## In8P3As5 (space group Pm), Pm ordering, 42% unlike pairs
GFN1-xTB (tight binding) results
energy relative to the Amm2 order with 42% unlike pairs: -0.568 meV/atom